Computed values

Substitutional silicon on the zinc site in zinc metagermanate ilmenite (1 in 8) was studied in DD-RSH-CAM, where its calculated largest gap near E<sub>F</sub> equals 3.762 eV and its calculated HOMO-LUMO energy gap ΔE<sub>HL</sub> equals 2.373 eV.
Within HSE06, a (110) slab of HfSnS<sub>3</sub>Se (Imm2) (5.2 Å film) is found to have a surface energy of 0.34 J m⁻².
Within HSEsol, EuFCl (P4/nmm) is found to have a magnetic moment of 2.33 μB/atom.
Within N12, Ti3Al2 (C2/m) is found to have a near-Fermi-level density of states (DOS, window half-width ≈ 0.4 eV) of 1.047 states/eV per atom and a largest local magnetic moment (spin contribution) of 0.000 μB.